When FeSnB2O6 in P-1 is calculated with r²SCAN+U, the rms displacement of B along the a axis at 298 K is 0.065 Å, the square root of the b-axis mean-square displacement of B at 298 K is 0.065 Å, the root mean square atomic displacement (B, ∥ c, 298 K) is 0.074 Å, the rms displacement of O along the a axis at 298 K is 0.070 Å, the square root of the b-axis mean-square displacement of O at 298 K is 0.070 Å and the root mean square atomic displacement (O, ∥ c, 298 K) is 0.083 Å.
When the barium yttrium rhodium oxide Ba3YRhO6 in R-3c is calculated with r²SCAN, the root mean square atomic displacement (Ba, ∥ c, 298 K) is 0.080 Å, the √⟨u_⊥c²⟩ of Ba at 298 K is 0.078 Å, the root mean square atomic displacement (Y, ∥ c, 298 K) is 0.062 Å, the √⟨u_⊥c²⟩ of Y at 298 K is 0.066 Å, the root mean square atomic displacement (Rh, ∥ c, 298 K) is 0.056 Å and the √⟨u_⊥c²⟩ of Rh at 298 K is 0.061 Å.
We ran r²SCAN on olivine-type sodium tetrachlorozincate and found that its rms displacement of Cl along the a axis at 298 K is 0.170 Å, its square root of the b-axis mean-square displacement of Cl at 298 K is 0.169 Å and its root mean square atomic displacement (Cl, ∥ c, 298 K) is 0.150 Å.
When the cobalt niobium sulfide CoNb4S8 in P63/mmc is calculated with r²SCAN, the root mean square atomic displacement (Co, ∥ c, 298 K) is 0.074 Å, the √⟨u_⊥c²⟩ of Co at 298 K is 0.085 Å, the root mean square atomic displacement (Nb, ∥ c, 298 K) is 0.070 Å, the √⟨u_⊥c²⟩ of Nb at 298 K is 0.061 Å, the root mean square atomic displacement (S, ∥ c, 298 K) is 0.073 Å and the √⟨u_⊥c²⟩ of S at 298 K is 0.072 Å.